Calculated properties

C9H13EuN4O9 (space group P-1, no. 2)
functional: r2SCAN+rVV10
electronic DOS at the Fermi energy: 0.15 per eV per atom

Au7Zn2Al (space group P3m1)
functional: r2SCAN meta-GGA
electronic DOS at the Fermi energy: 0.30 per eV per atom

CaFeNb2N4 (space group Cmcm, no. 63)
functional: r2SCAN meta-GGA
electronic DOS at the Fermi energy: 0.19 per eV per atom

Y2Cu4Ga3Sn (space group P-4m2, no. 115)
functional: r2SCAN meta-GGA
electronic DOS at the Fermi energy: 0.41 per eV per atom